Computed values

band alignment in G0W0 (on r2SCAN's bands) run on Ca(SCN)2 in C2/c, (100) surface finished: ionisation energy of the most stable surface (G₀W₀) = 8.17 eV, EA (G0W0, most stable surface) = 2.13 eV
band alignment in G0W0 (on r2SCAN's bands) run on hafnium zirconium oxide (Hf3ZrO8) in P-1, (11-2) surface finished: ionisation energy of the most stable surface (G₀W₀) = 8.35 eV, EA (G0W0, most stable surface) = 2.34 eV
band alignment in G0W0 (on r2SCAN's bands) run on thallium samarium molybdenum oxide (TlSmMo2O8) in Pbcn, (010) surface (remark: 4f levels left out) finished: ionisation energy of the most stable surface (G₀W₀) = 7.80 eV, electron affinity from one-shot GW = 2.54 eV
band alignment in G0W0 (on r2SCAN's bands) run on Ca3GeO6 in Pnma, (100) surface finished: ionisation energy of the most stable surface (G₀W₀) = 5.00 eV, EA (G0W0, most stable surface) = -1.07 eV
band alignment in G0W0 (on r2SCAN's bands) run on Ba3H2O6Si2 in Pmn21, (010) surface (remark: the crystal distorts in a learned potential) finished: ionisation energy of the most stable surface (G₀W₀) = 8.56 eV, EA (G0W0, most stable surface) = 0.88 eV
band alignment in G0W0 (on r2SCAN's bands) run on Br3K3SrTe in P4/mmm, (001) surface (remark: from the mean of two faces 0.3 eV apart) finished: ionisation energy of the most stable surface (G₀W₀) = 4.99 eV, EA (G0W0, most stable surface) = 0.67 eV
band alignment in G0W0 (on r2SCAN's bands) run on GaAlSeS2 in P-3m1, (0001) surface (remark: about 2.2 eV less on a face of like energy) finished: ionisation energy of the most stable surface (G₀W₀) = 8.51 eV, electron affinity from one-shot GW = 5.18 eV
band alignment in G0W0 (on r2SCAN's bands) run on rubidium yttrium oxide (RbYO2) in P63/mmc, (0001) surface finished: ionisation energy of the most stable surface (G₀W₀) = 3.01 eV, electron affinity from one-shot GW = -3.26 eV
band alignment in G0W0 (on r2SCAN's bands) run on Na2Sr3O4 in R-3m, (0001) surface finished: ionisation energy of the most stable surface (G₀W₀) = 4.04 eV, electron affinity from one-shot GW = -1.52 eV
band alignment in G0W0 (on r2SCAN's bands) run on magnesium hafnium beryllium boride (Mg3HfBe2B26) in P-1, (100) surface finished: ionisation energy of the most stable surface (G₀W₀) = 5.09 eV, electron affinity from one-shot GW = 4.00 eV
band alignment in G0W0 (on r2SCAN's bands) run on Y2AlO4Cl in Pbcm, (100) surface finished: ionisation energy of the most stable surface (G₀W₀) = 8.47 eV, EA (G0W0, most stable surface) = 1.48 eV
band alignment in G0W0 (on r2SCAN's bands) run on lead hafnium oxide (Pb3HfO8) in P2, (100) surface finished: ionisation energy of the most stable surface (G₀W₀) = 7.20 eV, electron affinity from one-shot GW = 5.39 eV
band alignment in G0W0 (on r2SCAN's bands) run on yttrium bismuth sulfide (Y3BiS6) in C2/m, (001) surface finished: ionisation energy of the most stable surface (G₀W₀) = 8.10 eV, electron affinity from one-shot GW = 5.19 eV
band alignment in G0W0 (on r2SCAN's bands) run on Hg2O4S3 in P21/m, (10-1) surface (remark: the crystal distorts in a learned potential) finished: ionisation energy of the most stable surface (G₀W₀) = 8.34 eV, electron affinity from one-shot GW = 4.69 eV
G0W0@r2SCAN, with the vacuum from r2SCAN run on lanthanum yttrium oxide (La4Y2O9) in C2/m, (20-1) surface (remark: about 0.5 eV less on a face of like energy) finished: ionisation energy of the most stable surface (G₀W₀) = 6.91 eV
band alignment in G0W0 (on r2SCAN's bands) run on Hg(NH2)Cl in Pmma, (001) surface (remark: about 0.5 eV less on a face of like energy) finished: ionisation energy of the most stable surface (G₀W₀) = 7.57 eV, electron affinity from one-shot GW = 2.81 eV
band alignment in G0W0 (on r2SCAN's bands) run on RbK2NaMg6Sn2O12 in C2/m, (001) surface finished: ionisation energy of the most stable surface (G₀W₀) = 2.91 eV, electron affinity from one-shot GW = -3.23 eV
band alignment in G0W0 (on r2SCAN's bands) run on potassium barium tantalum oxide (K3Ba2TaO6) in C2/m, (131) surface finished: ionisation energy of the most stable surface (G₀W₀) = 4.68 eV, electron affinity from one-shot GW = -0.37 eV
G0W0@r2SCAN, with the vacuum from r2SCAN run on corundum-type Mg4O9Ta2 in P-3c1, (0001) surface (remark: about 1.7 eV more on a face of like energy) finished: ionisation energy of the most stable surface (G₀W₀) = 7.16 eV, EA (G0W0, most stable surface) = 0.22 eV
band alignment in G0W0 (on r2SCAN's bands) run on lanthanum gallium oxide (La4Ga6O15) in Ima2, (100) surface finished: ionisation energy of the most stable surface (G₀W₀) = 7.61 eV, EA (G0W0, most stable surface) = 2.31 eV
band alignment in G0W0 (on r2SCAN's bands) run on Ba4Cs3K3O12Ta2 in F222, (010) surface finished: ionisation energy of the most stable surface (G₀W₀) = 4.64 eV, electron affinity from one-shot GW = -0.20 eV
G0W0@r2SCAN, with the vacuum from r2SCAN run on Sr2SbO2(PO4) in Cmc21, (130) surface finished: ionisation energy of the most stable surface (G₀W₀) = 6.50 eV, electron affinity from one-shot GW = 1.46 eV
band alignment in G0W0 (on r2SCAN's bands) run on Sr4YAlO6Cl2 in Pmma, (001) surface finished: ionisation energy of the most stable surface (G₀W₀) = 7.35 eV, EA (G0W0, most stable surface) = 1.28 eV
band alignment in G0W0 (on r2SCAN's bands) run on SSe3Si2 in Cm, (001) surface (remark: from the mean of two unlike faces) finished: ionisation energy of the most stable surface (G₀W₀) = 7.17 eV, electron affinity from one-shot GW = 3.35 eV
band alignment in G0W0 (on r2SCAN's bands) run on Hf3O8Si in P-43m, (111) surface (remark: from the mean of two faces 1.1 eV apart) finished: ionisation energy of the most stable surface (G₀W₀) = 8.99 eV, EA (G0W0, most stable surface) = 2.39 eV
band alignment in G0W0 (on r2SCAN's bands) run on potassium calcium tin oxide (K2CaSnO4) in Pbcm, (001) surface (remark: about 3.9 eV more on a face of like energy) finished: ionisation energy of the most stable surface (G₀W₀) = 2.86 eV, electron affinity from one-shot GW = -2.33 eV
band alignment in G0W0 (on r2SCAN's bands) run on magnesium hafnium oxide (Mg2HfO4) in P4122, (001) surface finished: ionisation energy of the most stable surface (G₀W₀) = 7.97 eV, EA (G0W0, most stable surface) = 0.35 eV
band alignment in G0W0 (on r2SCAN's bands) run on K3Mg6NaO12Sn2 in C2/m, (001) surface (remark: about 3.7 eV more on a face of like energy) finished: ionisation energy of the most stable surface (G₀W₀) = 2.94 eV, electron affinity from one-shot GW = -3.31 eV
band alignment in G0W0 (on r2SCAN's bands) run on rubidium calcium tin oxide (Rb2CaSnO4) in Pnnm, (100) surface finished: ionisation energy of the most stable surface (G₀W₀) = 2.72 eV, electron affinity from one-shot GW = -1.97 eV
band alignment in G0W0 (on r2SCAN's bands) run on barium calcium beryllium oxide (Ba2CaBeO4) in P21/c, (001) surface (remark: about 1.5 eV more on a face of like energy) finished: ionisation energy of the most stable surface (G₀W₀) = 3.29 eV, electron affinity from one-shot GW = -1.86 eV
band alignment in G0W0 (on r2SCAN's bands) run on potassium scandium oxide (KScO2) in R-3m, (10-14) surface finished: ionisation energy of the most stable surface (G₀W₀) = 5.59 eV, electron affinity from one-shot GW = -0.72 eV
band alignment in G0W0 (on r2SCAN's bands) run on LaO12RbSi2Te2 in P-3, (0001) surface finished: ionisation energy of the most stable surface (G₀W₀) = 6.79 eV, EA (G0W0, most stable surface) = 0.21 eV